Simulation summary

At the r²SCAN+rVV10 level, the (110) facet of GeIrS (Pca2_1, no. 29) shows a surface energy γ of 1.07 J m⁻². According to r2SCAN, the (10-10) facet of Zr5Al4 (P6_3/mcm, no. 193) (remark: perhaps lowered by a distortion) has a surface energy γ of 1.72 J m⁻². According to r2SCAN, the (111) surface of Pt2BeAl (Fm-3m) has a surface energy γ of 1.40 J m⁻². According to r²SCAN+rVV10, the (0001) facet of CoO2H (R-3m, no. 166) (alternate slab termination, spin-restricted) (remark: may be polar) has a surface energy γ of 2.21 J m⁻². At the PBE level, the (100) surface of K2Li5Pt10 (Amm2) shows a surface energy γ of 0.39 J m⁻². At the r²SCAN+D4 level, the (001) surface of BiZnO2Cl (P21/m) shows a surface energy γ of 0.13 J m⁻². At the r2SCAN level, the (001) facet of BaRe2Si2 (I4/mmm, no. 139) shows a surface energy γ of 0.87 J m⁻². At the r²SCAN+rVV10 level, the (001) surface of Hf2Pb (P4/nmm) shows a surface energy γ of 0.25 J m⁻². According to r2SCAN, the (0001) facet of Ir3PtB (P-3m1, no. 164) has a surface energy γ of 1.76 J m⁻². According to r2SCAN, the (001) facet of TaCrSi (Pnma, no. 62) has a surface energy γ of 2.92 J m⁻². At the r2SCAN level, the (0001) facet of KNi2Cu2Sn2 (R-3m, no. 166) (a different cut) shows a surface energy γ of 0.52 J m⁻². At the PBE level, the (021) facet of BaSb2 (Cmcm, no. 63) (remark: perhaps lowered by a distortion) shows a surface energy γ of 0.25 J m⁻².